First-principles data

We ran r2SCAN, without spin-orbit coupling, averaged at 300 K, over all directions on hexagonal ScAlCO (P6_3mc, No. 186) and found that its mean hole mass is 0.91 mₑ.
We ran r2SCAN+rVV10, averaged at 300 K on Na3BiMg2O6 (C2/m) and found that its mean hole mass is 4.79 mₑ.
We ran r2SCAN+rVV10, averaged at 300 K on orthorhombic CsHgI3 (Pmma, No. 51) and found that its mean hole mass is 3.27 mₑ.
When orthorhombic Pb2MgO5 (Cmcm, No. 63) is calculated with r2SCAN, averaged at 300 K, over all directions, the mean hole mass is 1.56 mₑ.